Calculated properties

We ran r²SCAN+rVV10 on the ligand transfer F* + SiBr4 → Br* + SiFBr3, which hands Br to a top Al atom (originally bonded to 6 F) on α-AlF3(01-12) at its sixfold-coordinated site (1.92 nm² surface cell) and found that its bond length of the newly formed Br–Al bond in the product state is 2.31 Å.
We ran r²SCAN+rVV10 on the band of the bend of OH bonded to Ge (the higher in wavenumber of 2 such; 2 modes per cell) at the reacting site after the step O-H* + SiMe3(NMe2) → O-SiMe3* + HNMe2 on Ge(100)-(2×1), with one OH and one H on each dimer, and every OH on the same side of the row (1.3 nm² cell) (remark: not checked against measurements; the product may have lower forms) and found that its IR intensity per cell from the dynamic dipole normal to the surface is 92 km/mol.
When a vdW bilayer of GaSe with zero twist angle and AbbA BccB stacking (-4% in-plane biaxial strain, sites labeled bottom to top, uppercase for anions and lowercase for cations) is calculated with LDA (remark: not checked against measurements), the VBM relative to the vacuum level above is -5.844 eV and the E_C − E_vac,top is -3.850 eV.
When the H-transfer step from adsorbed CH3C(C)OH to the Ir(100) surface, CH3C(C)OH* → CH2C(C)OH* + H* is calculated with rev-vdW-DF2 (remark: this method missed its lab check), the activation barrier relative to the adsorbed reactant is 0.96 eV.
We ran rev-vdW-DF2 with HSE06 band edges on a vanadium dopant on an As site in alpha-As2Se3 (occupying the 4e lattice site, which has 3 selenium nearest neighbours at 2.42 Å on average, with atoms exchanged with the pure elemental phases) (remark: not checked against measurements) and found that its defect formation energy at mid-gap is -0.19 eV and its equilibrium charge state for a mid-gap Fermi level is 0.00 e.
We ran HSE06 on r²SCAN geometries on an O atom (bonded to 3 Ga; to 4 Ga without the defect; 2.88 Å from the defect) at an O vacancy with one H 3.9 Å away (charge -1; as H on metal; the missing O was bonded to 2 Ga and 2 Zn; the metals nearest to the vacant site are Ga at 1.4 Å, Ga at 1.7 Å, Ga at 2.1 Å, Ga at 3.0 Å and Ga at 3.6 Å) in a-GaZnO (Ga:Zn = 5:1) (remark: such values missed their lab check; a learned potential made the glass; metals trap two of the electrons) and found that its electric quadrupole coupling constant C_Q of the O-17 nucleus is 4.79 MHz.
When the (C_{As} + V_{Ga}) complex in zinc-blende GaAs (spin-polarized, total moment 2 μB at charge state -2 and 1 μB at charge state -3) is calculated with DD-r²SCAN (remark: the pair isn't bound at some charges; such values missed their lab check), the emission FWHM at 0 K for electron capture in charge state -2 is 0.14 eV and the luminescence band width at 0 K for capture of a hole by the defect with charge -3 is 0.08 eV.
When the recoil ejection of WO from the surface of O-modified W(110) (1.2 O nm⁻² added to the bare surface) (kick along the outward normal to the group WO as a whole with ligands that it shared with its neighbours, which has 10 W-W and 2 O-W bonds to the surface and whose W lies 1.16 Å below the highest atom, 0.85 nm² cell at 0 K) is calculated with RPBE on r²SCAN geometries (remark: the same calculation in r2SCAN missed its lab check on differences between elements' cohesive energies), the rigid separation energy of neutral WO from the surface (no atoms relaxed) is 11.20 eV.
When a shorted metal-ferroelectric-metal structure of Pca2_1 Hf0.5Zr0.5O2(111) with Ru(0001) as top and bottom electrodes (6 cation planes thick, ordered alloy, hcp Ru strained to fit the film, abrupt single-domain model, polarization counted from cubic fluorite, with Sn in place of all the outermost cations at its top interface) is calculated with PBEsol on r²SCAN+rVV10 geometries (remark: not checked against measurements), the polarisation-induced change in mean electron barrier Δφ_n (both interfaces, up state minus down state) is -0.26 eV and the E_up − E_down per unit area is -0.39 J m⁻².
When CaNiIn4 (Cmcm) is calculated with RPBE (remark: not checked against measurements), the Sharvin conductance per unit area through the (111) plane is 0.492 ×10¹⁵ S/m² and the ballistic conductance per area, mean over all planes is 0.457 ×10¹⁵ S/m².
We ran harmonic transition-state theory on RPBE//rev-vdW-DF2 on the reaction Al(Me-amd)Cl* → AlCl* + Me-amd* on Al/Cu-terminated θ-CuAl2(101) (Me-amd: N,N'-dimethylacetamidinate) (remark: the surface itself rearranges; DFT didn't follow the whole path) and found that its log₁₀ of the forward rate constant k_f (s⁻¹) at 200 °C is 5.7, its log₁₀ of the forward rate constant k_f (s⁻¹) at 300 °C is 6.6, its log₁₀ of the forward rate constant k_f (s⁻¹) at 400 °C is 7.3 and its log10 of the reverse reaction rate per site in s⁻¹ at unit coverages and 300 °C is 8.5.
When Lu on Hf's site next to a vacancy of O in monoclinic HfO2 (P21/c) (charge +1, on the O site with 3 Hf at 2.04 to 2.14 Å, atom: Lu with 6 O at 2.13 to 2.27 Å, part of the defect) is calculated with PBEsol ΔSCF on r²SCAN geometries (remark: such values missed their lab check, which had only other elements), the ΔE_B(Lu 4d) relative to Lu_Hf (q = -1) is 0.83 eV.
We ran RPBE//rev-vdW-DF2 on an adlayer of CH3CH(CH2)CH3 on Al-terminated D023-ZrAl3(110) (1.47 nm² cell) (remark: not checked against measurements) and found that its adlayer formation energy per adsorbate at 4.8/nm², with gaseous CH4 and H2 as reference states is 3.70 eV and its adlayer formation energy per adsorbate at 5.4/nm², with gaseous CH4 and H2 as reference states is 4.10 eV.
When the elementary step Ru(C6H6)* → Ru* + C6H6* on the Al/Ru-terminated RuAl(110) slab is calculated with r²SCAN+rVV10//rev-vdW-DF2 (remark: this method puts whole depositions too far uphill; the slab's lower magnetic state isn't used), the reaction energy with each species adsorbed separately is 0.46 eV.
We ran HSE06 ΔSCF on r²SCAN+rVV10 geometries on a C atom (in C2H6N; bonded to 3 H and N; one of 2 alike) of reacted Ti(NMe2)4 (split into C6H18FN3Ti (with F from the slab, with no bond to the surface) and C2H6N (on Si)) on Si(100)-(2×1), with one F on each dimer atom (coverage 0.85 per nm²) (remark: its lab check passed, but had no case like this; other products may be lower) and found that its C 1s core ionization energy (relative to the vacuum level of the surface with no adsorbate, calibrated using one experimental peak) is 291.22 eV.
We ran rev-vdW-DF2 on the band of the skeletal bend at O bonded to C and Hf (mixed with the skeletal bend at Hf bonded to two Cl and four O; one mode per cell) at the reacting site after the step O-HfCl3* + HCOOH → O-HfCl2(O2CH)* + HCl (earlier: HfCl4 binds at O-H and loses Cl as HCl) on alpha-cristobalite SiO2 (101) surface carrying 4.9 × 10¹⁴ single silanols/cm² (cell area 1.6 nm²) (remark: not checked against measurements; the product may have lower forms) and found that its IR intensity per cell from the dynamic dipole normal to the surface is 1.8 km/mol.